## MgTa3N4 (P6_3/mmc), (10-12) surface plane
r²SCAN results
work function Φ: 3.8 eV

## TaNb2Sn (P-4m2)
r²SCAN results
mass density: 10.83 g/cm^3
energy relative to the most stable decomposition products: 1 meV atom⁻¹
cohesion energy: 6.20 eV atom⁻¹
N(E_F): 1.25 per eV per atom

## Sn3Ge5Si2O20 (P2), (010) surface
r²SCAN results
γ_surf: 1.3 J m-2

## LaTa3O9 (Pnma)
HSE06 results
magnetization M: 0.0 μB/atom

## cubic ZrOS
r2SCAN+rVV10 results
mass density: 4.98 g/cm^3
energy relative to the most stable decomposition products: -46 meV atom⁻¹
cohesion energy: 6.81 eV atom⁻¹
experimental value: density 4.87 g/cm³ (cubic)

## V2WO8 (Pmmn)
Meep, on r2SCAN+U with the gap of HSE06 results
extinction ratio of the wire-grid polariser at a wavelength of 248 nm: 28.9 dB
transmission of the wire grid at 248 nm: 45 %

## Li2Zr3N4 (R-3m)
r²SCAN results
plasma energy (minimum over polarisation directions): 0.78 eV
median-to-maximum ratio of the plasma frequencies along the three principal axes: 1
fraction of incident solar radiation absorbed by a flat surface: 40 %
daylight transmittance at a film thickness of 10 nm: 78 %
−Re(ε)/Im(ε) at a wavelength of 633 nm: 2.40
reflectivity R(λ = 633 nm): 82 %

## MgBeSiO4 (Pnma), (111) surface plane
r²SCAN results
γ_surf: 1.6 J m-2

## K2ZnSn (Cmcm), temperature: 300
r²SCAN results
r2SCAN Boltzmann-transport lattice thermal conductivity κ_l along the best-conducting direction at 300 K: 0.97 W/m·K
isotopically pure average lattice thermal conductivity at 300 K (r2SCAN, BTE): 0.85 W/m·K
four-phonon scattering rate of heat-carrying phonons normalized to their total rate at 300 K (Boltzmann equation, r2SCAN functional): 13.0 %
phonon MFP at 50% of cumulative κ_L at 300 K from the Boltzmann transport equation with r2SCAN: 12.0 nm
BTE-calculated LTC along the a axis at 300 K using r2SCAN: 0.77 W/m·K
b-axis κ_l at T = 300 K obtained by solving the BTE with the r²SCAN functional: 0.79 W/m·K

## Ti2NbWC4 (I-4m2)
r²SCAN results
formation enthalpy: -0.7 eV atom⁻¹

## AgGa2AsS2 (P-4m2)
HSE06 results
computed min. direct gap: 1.26 eV
computed band-gap energy (incl. SOC): 1.20 eV
mass density: 4.81 g/cm^3
energy relative to the most stable decomposition products: 38 meV atom⁻¹

## PbNd3Sn3TaO14 (P3_121)
r²SCAN results
G: 88 GPa
elastic modulus: 224 GPa